Calculated properties

formula	system	functional	remark	effective formation energy (against the bulk, stoichiometric crystal at 300 °C) [eV]
single Si vacancy at the Si-terminated HfSi(110) surface (FeB type)	as-cleaved surface cell kept, top atoms shifted to the lowest minimum found	RPBE	not checked against measurements; uses lower magnetic states in which it wasn't relaxed	0.36